DFT results

Formula, Space group, Case, Theory, Remark, Computed band gap E_g [eV], lab value
tetragonal Mo4TaN4, "I4/m, tetragonal", -, r2SCAN, -, 0.0, -
hexagonal barium digermanide, "P6/mmm, hexagonal", -, r²SCAN+SOC, -, 0.0, "BaGe2 (orthorhombic, Pnma): band gap = 1.0 eV"
orthorhombic Zn2Pb2SSe2Te, "Amm2, orthorhombic", -, B1WC, -, 1.2, -
TiAl2, Cmmm, +4.5% shear strain between [001] and [010], HSE06, -, 0.0, -
tetragonal Cu2CaSiTe4, "I-42m, tetragonal", -, B3LYP, -, 2.2, -
triclinic C31H27NO, "P1, triclinic", -, HSE06+D3(BJ), -, 2.7, -
B3 beryllium sulfide, -, -2% equibiaxial strain in (001), HSE06, -, 3.8, unstrained BeS (F-43m): band gap = 5.5 eV
monoclinic LiH4PCO3, "P2_1/c, monoclinic", +2.4% uniaxial strain parallel to [010], rVV10, -, 5.4, -
monoclinic ZrTi3O8, "Pm, monoclinic", -1.2% uniaxial strain parallel to [010], HSE06, -, 4.2, -
tetragonal MgHg3Te4, "P-4m2, tetragonal", -, r2SCAN, -, 0.2, -
Zr2IrNi3, R-3m, -, r2SCAN, -, 0.0, -
monoclinic Au2Co2TeO6, "C2/m, monoclinic", same cell size and shape as Ag2Co2TeO6, LDA+U, doubtful: the gap is so narrow that the bands may be crossed or inverted, 0.1, -